crystal  symmetry  case  theory  remark  result  observed
Ir1 Si1 Ta1 (001) surface  Pnma, no. 62  10.9 Å thick  LDA  -  WF 4.75 eV  -
perovskite CaPbO3 (100) surface  -  5.9 Å thick  HISS  -  theoretical electronic band gap 2.84 eV  -
ordered Ba0.5Ca0.5AgZn (11-20) surface  P-3m1, no. 164  4.7 Å thick  r²SCAN+SOC  -  WF 3.16 eV  -
Cl1 Gd1 O3 Se1 (010) surface  Pnma, no. 62  3.5 Å thick  PBEsol  -  ionisation energy 7.02 eV  -
C2 In1 Sb1 V4 (11-20) surface  P-6m2, no. 187  4.6 Å thick  HSE06  -  WF 4.17 eV  -
2H-WS2  P63/mmc  Ir substituting for W, 1 in 8  LDA  doubtful: it includes the strain energy of another functional's geometry  substitution energy 4.09 eV  -
Br6 Fr2 Nb1 (110) surface  Fm-3m, no. 225  3.8 Å thick  HSE06  -  theoretical electronic band gap 0.00 eV  -
H1 K1 Pd1 (100) surface  Cmcm, no. 63  10.9 Å thick  r2SCAN  -  E_surf 0.36 J/m²  -
As1 In7 N6  P1, no. 1  v_{In}[0] defect (site 1 of 7), 28-atom supercell  HSE06  -  density of states within about 0.4 eV of the Fermi energy 0.085 states/eV per atom  -
Ni2GeO4  Fd-3m  -  CAM-B3LYP  -  theoretical width of the largest electronic gap close to EF 7.096 eV; theoretical highest occupied to lowest unoccupied eigenvalue gap 7.096 eV; largest local magnetic moment (spin contribution) 1.739 μB  ordered moment = 2.2 μB (cubic, for Ni, 4.2 K)
Ti4Al3  Cmmm  neutral Ti vacancy (15-fold site), 28-atom cell  r²SCAN+rVV10  -  density of states within about 0.4 eV of the Fermi energy 0.729 states/eV per atom  -
rhombohedral Ni3Se2  R32  (10-10) surface, 8.6 Å film  LDA  -  density of states within about 0.2 eV of the Fermi energy 0.642 states/eV per atom  -